DFT results

HfSn2S6 (space group C2/m), sheet, 2 layers / r2SCAN / E$_{vac}$ − E$_{VBM}$ 6.9 eV